DFT results

Compound; System; Method; Remark; Stable charge state q for any EF in the a-HfO2 gap [e]
Al substituting for Hf near the a-HfO2/a-Al2O3 interface; at a depth of 1.6 Å in amorphous HfO2 from interface 2, 7-fold coordinated by O; HISS; "one site in one model; shallow levels aren't counted; includes a wider rearrangement of the stack"; -1